Calculated properties

Within DFT (r2SCAN), Tm2Ru3Ge5 (011) (Ibam, #72) is found to have a specific surface energy of 1.43 J m⁻². Li3Ti3Nb5Co8Si8 (031) (Amm2, #38) (non-spin-polarized) was studied in DFT (r2SCAN) (remark: may be polar), where its specific surface energy equals 2.43 J m⁻². Within r²SCAN+U, the (100) surface of Mg2Ni2Ta2O9 (Pbcn) is found to have a specific surface energy of 1.23 J m⁻². Within DFT (r2SCAN), ScNiIn (102) (Pmma, #51) (non-spin-polarized) is found to have a specific surface energy of 1.35 J m⁻². The (110) surface of TiGe23N32 (C2/m) was studied in DFT (r2SCAN), where its specific surface energy equals 2.08 J m⁻². Within DFT (r2SCAN), silver orthosilicate (101) (P4_2/n, #86) is found to have a specific surface energy of 0.62 J m⁻². Zr5Al13Ge2 (100) (Immm, #71) was studied in DFT (r2SCAN), where its specific surface energy equals 1.68 J m⁻². Within DFT (r2SCAN), the (310) surface of CsCuWTe4 (I-4) (remark: may be polar) is found to have a specific surface energy of 0.16 J m⁻². Within DFT (r2SCAN), Y2PdGe6 (11-1) (C2/m, #12) is found to have a specific surface energy of 1.10 J m⁻². Within DFT (r2SCAN), Ag31CuS16 (001) (Amm2, #38) is found to have a specific surface energy of 0.28 J m⁻². The (001) surface of MgB2C2 (Cmce) was studied in DFT (r2SCAN) (remark: may be polar), where its specific surface energy equals 1.62 J m⁻². Within DFT (r2SCAN), TlMg3Zn8Te12 (010) (P1, #1) is found to have a specific surface energy of 0.35 J m⁻². Within DFT (r2SCAN), the (101) surface of ZrSn2 (Cmcm) is found to have a specific surface energy of 1.01 J m⁻². HfFeSn (111) (F-43m, #216) was studied in DFT (r2SCAN), where its specific surface energy equals 1.58 J m⁻². Ge3B7As3N7 (0001) (P-3, #147) was studied in DFT (r2SCAN), where its specific surface energy equals 0.04 J m⁻². Ti3TaO3N (001) (P4mm, #99) was studied in DFT (r2SCAN), where its specific surface energy equals 0.94 J m⁻². Within DFT (r2SCAN), Mg2Zn (310) (Ibam, #72) is found to have a specific surface energy of 0.87 J m⁻². Within rev-vdW-DF2, Pb8Bi9Te9 (100) (C2/m, #12) is found to have a specific surface energy of 0.32 J m⁻². Within DFT (r2SCAN), the (0001) surface of ScNb3S6 (P6322) (remark: may be polar) is found to have a specific surface energy of 1.38 J m⁻². Within DFT (r2SCAN), Hf9N8Te8 (001) (Pm, #6) is found to have a specific surface energy of 0.17 J m⁻². HfNi3Cu2 (11-23) (R3m, #160) (non-spin-polarized) was studied in DFT (r2SCAN), where its specific surface energy equals 2.29 J m⁻². Within r²SCAN+rVV10, Sr5Bi3 (11-22) (P6_3/mcm, #193) is found to have a specific surface energy of 0.66 J m⁻². Within DFT (r2SCAN), the (100) surface of ScTa2WC4 (P4/mmm) is found to have a specific surface energy of 1.54 J m⁻². Within DFT (r2SCAN), V2CuGa4 (110) (P4/mbm, #127) is found to have a specific surface energy of 1.59 J m⁻². Within DFT (r2SCAN), ZrPb2 (11-21) (P6_222, #180) is found to have a specific surface energy of 0.86 J m⁻². The (010) surface of Zn6In5GaAs6Te6 (Pm) was studied in r²SCAN+rVV10, where its specific surface energy equals 0.71 J m⁻². Pt2CuAl (213) (I4/mmm, #139) was studied in r²SCAN+rVV10, where its specific surface energy equals 2.25 J m⁻². Within r²SCAN+rVV10, Nb3Al2C (210) (P4_132, #213) is found to have a specific surface energy of 2.84 J m⁻². The (0001) surface of MgSn2WO6 (R3) was studied in DFT (r2SCAN), where its specific surface energy equals 0.03 J m⁻². Within r²SCAN+rVV10, RaB2O4 (10-14) (R-3, #148) is found to have a specific surface energy of 0.62 J m⁻². Within DFT (r2SCAN), Ag2CdSiSe2S2 (310) (C2, #5) is found to have a specific surface energy of 0.38 J m⁻². Within DFT (r2SCAN), Lu2Mg2Ga2HfGeO12 (011) (Ibca, #73) is found to have a specific surface energy of 1.66 J m⁻².